{"formula": "bare Mo(110)", "case": "surface Mo atom (bonded to 10 Mo, and to O of the adsorbate; 0.1 Å above the adsorbate-free surface's top heavy atom; one of 2 alike) beside intact adsorbed (3-aminopropyl)triethoxysilane, coverage 0.65 per nm²", "xc": "r²SCAN ΔSCF on r²SCAN+rVV10 geometries", "remark": "its lab check passed, but had no case like this", "core-level Mo 3d5/2 binding energy (from the Fermi level, calibrated to one measured line) [eV]": 227.85, "core-level Mo 3d5/2 binding-energy shift (relative to the substrate's own line) [eV]": -0.04, "initial-state part of the Mo 3d5/2 shift (relative to the substrate's own line) [eV]": 0.10, "final-state (screening) part of the Mo 3d5/2 shift (relative to the substrate's own line) [eV]": -0.14}
{"formula": "pristine β-Si3N4(0001)", "case": "Mo atom (bonded to 6 C, and to Si of the surface) of intact adsorbed Mo(CO)6, coverage 0.67 per nm²", "xc": "r²SCAN ΔSCF on r²SCAN+rVV10 geometries", "remark": "its lab check passed, but had no case like this; the surface is metastable, as it has a lower form; its calibration, in a metal, may not carry over; at best metastable, as a reacted form is lower; less sure for a transition metal in a compound", "core-level Mo 3d5/2 binding energy (from the vacuum level of the adsorbate-free surface, calibrated to one measured line) [eV]": 234.19}
{"formula": "fluorinated ZnO(10-10) (wurtzite) with F at 11.9 per nm²", "case": "Mo atom (bonded to 6 F, and to O of the surface) of intact adsorbed MoF6, coverage 0.75 per nm²", "xc": "PBEsol ΔSCF on r²SCAN+rVV10 geometries", "remark": "its lab check passed, but had no case like this; the surface is metastable, as it has a lower form; partly dissociated, with a bond stretched by over 18%; its calibration, in a metal, may not carry over; at best metastable, as a reacted form is lower; a bond of the surface opens; less sure, as electrons probably drifted into a level that the hole pulls down; functionals disagree widely; less sure for a transition metal in a compound", "core-level Mo 3d5/2 binding energy (from the vacuum level of the adsorbate-free surface, calibrated to one measured line) [eV]": 240.30}
{"formula": "amorphous HfO2 bearing 6.7 fluorine atoms per square nanometer", "case": "Mo atom (bonded to 6 F, and to O of the surface) of intact adsorbed MoF6, coverage 0.84 per nm²", "xc": "PBEsol ΔSCF on r²SCAN+rVV10 geometries", "remark": "its lab check passed, but had no case like this; one small patch, and a learned potential made the glass; the surface is metastable, as it has a lower form; its calibration, in a metal, may not carry over; a bond of the surface opens; less sure, as electrons probably drifted into a level that the hole pulls down; functionals disagree widely; less sure for a transition metal in a compound", "core-level Mo 3d5/2 binding energy (from the vacuum level of the adsorbate-free surface, calibrated to one measured line) [eV]": 239.54}